DFT results

According to HSE06, BaCaF4 (I41/amd) has a formation energy of -4.0 eV per atom.
At the r2SCAN level, Cu2S3Si (Cmc21) ((010) biaxial strain, ε = +0.75%) shows an energy relative to the unstrained cell of 0.992 meV/atom and a mean in-plane stress, positive in tension of 1.207 GPa.
According to SOGGA, AsO6SbSn (P312) has a formation energy of -1.4 eV per atom.
At the r2SCAN level, Cs2ThCl5I (I4mm) shows a formation energy of -2.4 eV per atom.
According to r2SCAN+rVV10, Ga2HgSe2Te2 (C2) has a hole mass (harmonic mean over directions) of 0.222 m_e.
At the PBEsol level, AlInN4Y2 (P3m1) shows a lowest optical phonon at the zone centre (negative if imaginary) of 66.17 cm⁻¹.
At the PBEsol level, Ba2H2Se (P-3m1) (external pressure of 8 GPa) (remark: without LO-TO splitting) shows a highest zone-center phonon frequency of 854 cm⁻¹.
At the PBEsol level, La3LuS4SeTe (P1) shows a shear modulus (Hill average) of 15.33 GPa, a Young's modulus (Hill average) of 41.02 GPa, a highest zone-centre vibration of the computed cell of 302.5 cm⁻¹, an energy of mixing from Lu4S4TeSe and La4S4TeSe in the C2/m structure of 20.41 meV/atom, a Poisson's ratio (Hill average) of 0.338 and a longitudinal speed of sound in a polycrystal of 3.583 km/s.
According to PBEsol, CaMg2S3 (Immm) has a transverse speed of sound in a polycrystal of 4.150 km/s and an elastic Debye temperature of 512.2 K.
According to PBEsol, Hg3SeTe3Zn (R3m) has a bulk modulus of 45 GPa.
According to PBEsol, Hf2MoN6Ti3 (P-3m1) has a density of states within about 0.4 eV of the Fermi level of 0.478 states/eV per atom, a shear modulus (Hill average) of 165.2 GPa, a Young's modulus (Hill average) of 417.6 GPa, an elastic constant C11 of 494.4 GPa, an elastic constant C12 of 160.2 GPa and an elastic constant C13 of 219.3 GPa.
According to r2SCAN, rock-salt PbSe ((110) biaxial strain, ε = +2.4%) has a theoretical smallest direct gap of 0.727 eV. Experimentally, unstrained PbSe (rocksalt, Fm-3m) has a smallest direct gap of 0.29 eV (300 K).